Calculated properties

formula	symmetry	case	functional	remark	result	expt.
cotunnite-type barium hydride(010) slab	-	10.3 Å thick layer	PBE0	-	calculated smallest direct gap 4.030 eV	-
Sn3Pb3S5Se	Cm, monoclinic	neutral vacant lead site (next to 6 S), 36-atom host supercell	optB88-vdW	-	calculated gap between filled and empty levels 0.000 eV	-
As2Sb2Br5ClI6	-	two-dimensional structure	MS2	doubtful	ionization potential 6.9 eV	-
NiPtSi2(010) slab	Pmc21, orthorhombic	17.6 Å thick layer	LDA	-	surface energy 2.6 J/m²	-
orthorhombic calcium chloride	Pnnm, orthorhombic	antimony substituting for calcium, with 25% antimony	PBEsol	-	calculated widest gap near the Fermi level 2.095 eV; calculated gap between filled and empty levels 0.410 eV	undoped CaCl2 (Pnnm): band gap = 10.5 eV (single crystal, XPS and quantum yield)
ordered AlP0.5As0.5(11-20) slab	R3m, rhombohedral	17.9 Å thick layer	PBEsol	-	ionization potential 5.4 eV	-
HZn2PO5	P-1, triclinic	-	HSE06	-	calculated band gap 5.4 eV	-
potassium chromite (KCrO2)	C2/m, monoclinic	neutral hydrogen interstitial, 32-atom cell, μi = μi(pure element)	PBE	-	defect formation energy 2.0 eV	-
In2PSb	Pmm2	-	PBE	-	calculated gap between filled and empty levels 0.000 eV	-
silicon carbide (SiC)	Imm2, orthorhombic	biaxially strained by +2.25% in the (110) plane	PBE	-	lattice constant a 3.078 Å; lattice constant b 3.166 Å; lattice constant c 4.478 Å	-
MoSeTe	P63mc, hexagonal	two-dimensional structure, 4L	PBE	-	calculated band gap 0.0 eV	-
Ta2YLaO8	C2, monoclinic	neutral yttrium on the tantalum site (site 1 of 2), 24-atom host supercell	PBE	-	net spin moment of the cell 2 μB; largest spin moment on one atom 0.361 μB	-